First-principles data

Co2Ni (space group I4/mmm) by DFT (LDA) → magnetic moment 1.27 μB per atom
TeSO4 (space group Cc) by DFT-HSE06 → calculated largest energy gap near the Fermi level 4.308 eV, calculated energy gap between occupied and unoccupied states 4.308 eV
CdZnS2, (110) film, about 10 Å thick ({21-30} on the underlying hexagonal axes) by HISS → calculated direct band gap 3.230 eV
Cu4MnTe3Se (space group Cm, #8) by DFT-r2SCAN → E_f -0.23 eV atom⁻¹
hafnium zirconium niobium sulfide HfZrNbS6, neutral missing hafnium atom in a sheet, supercell of 36 atoms by SG4 → average DOS within approximately ±0.4 eV of the Fermi level 0.065 states/eV per atom
intermetallic RuPt5Pd4 (space group P4/mmm, #123) by PET-OMAD-S (machine-learned potential) → K0 244 GPa
La3In4Ge (space group I4/mcm), Tl substituting for In, 1 in 16 by DFT-HSE06 → substitutional energy 0.17 eV
bismuth scandium telluride BiScTe3 (space group R3m, #160) by HSE06+D3 → volume 31.3 Å³/atom